With HSE, we obtain for CdMgO4Zn2 [Pm] (2/2 SL) a computed Eg of 2.17 eV. With HSEsol, we obtain for Sn4SSe2Te [Pmmm] a computed Eg of 0.00 eV. With BLYP, we obtain for WC-type TaC [P-6m2] a computed Eg of 0.00 eV. Calculations on AlB2InSb4 [P-4m2] (1/1 SL) with PBE+D3(BJ) yield a computed Eg of 0.00 eV.